Simulation summary

r2SCAN meta-GGA gives an In atom (bonded to 5 O; 3.35 Å from the defect) at interstitial H (charge -1; as a hydroxyl; nearest metals Ga at 2.7 Å, In at 2.8 Å, In at 2.8 Å, Zn at 2.9 Å and In at 2.9 Å) in amorphous InGaZnO4 (remark: such values missed their lab check, which had only other elements; a learned potential made the glass; it may ionize in a larger cell; metals trap two of the electrons, and in HSE06 such forms are almost never as stable as charge +1) a quadrupole coupling constant C_Q of ¹¹⁵In of -238 MHz and a quadrupole asymmetry parameter η of 0.78.